First-principles data

r²SCAN run on TaN (P-6m2), free-standing 1.3 nm thick (0001) film, 9 atomic layers, both faces Ta-terminated, with 6.7 F atoms/nm² adsorbed in an ordered layer on the top face finished: relaxed interlayer spacing d_1,2 (layers numbered from the top) = 1.426 angstrom, relaxed interlayer spacing d_2,3 (layers numbered from the top) = 1.451 angstrom, relaxed interlayer spacing d_3,4 (layers numbered from the top) = 1.437 angstrom
r²SCAN run on Al₃Ti (titanium trialuminide) (I4/mmm), freestanding 1.13 nm thick membrane with (101) surface orientation, made, D022 structure, 13 atomic layers, both faces Al-terminated and cut 0.87 Å above the next Al layer finished: relaxed interlayer spacing d_1,2 (layers numbered from the top) = 0.717 angstrom, relaxed interlayer spacing d_2,3 (layers numbered from the top) = 0.845 angstrom, relaxed interlayer spacing d_3,4 (layers numbered from the top) = 0.945 angstrom